Q: What does BEEF-vdW on rescaled rev-vdW-DF2 geometries give for an atomic F adlayer on the Co/Si-terminated CoSi2(110) surface (F coverage of 4.9 atoms/nm²) (remark: the same calculation in rev-vdW-DF2 missed its lab check on pure metals)?
A: The mean adsorption energy per F atom (F taken from gaseous HF minus ½ H2, negative if exothermic) is -1.05 eV.

Q: What does rev-vdW-DF2 give for the F/Mo(111) adlayer (F coverage of 5.8 atoms/nm²) (remark: this method missed its lab check on pure metals; metastable, as a structure with another adatom moved lies lower)?
A: The mean adsorption energy per F atom (F taken from gaseous HF minus ½ H2, negative if exothermic) is -1.58 eV.